Computed values

Crystal; Method; Remark; Activation barrier relative to the adsorbed reactant [eV]
H loss from cyclo[CCH2CH2CHCHCH2CHCH]* to the surface, giving cyclo[CCCH2CH2CHCHCH2CH]* + H*, on Rh(211); rev-vdW-DF2; this method missed its lab check; 0.60